Computed values

beta-Si3N4 (P63/m), C on N's site next to Ge on Si's site, charge 0, spin 1/2, on the N site with 3 Si at a mean 1.73 Å, about Cs symmetry, nucleus: N with 3 Si at 1.73 Å, 2.88 Å from the atom with the most spin, mean of 2 alike by PBEsol on HSE06 geometries → isotropic hyperfine parameter A_iso of ¹⁴N 1.95 MHz, nitrogen-14 anisotropic hyperfine parameter (A∥ − a)/2 0.88 MHz, ¹⁴N nuclear quadrupole coupling constant -2.11 MHz, local spin population from Voronoi analysis 0.014 electrons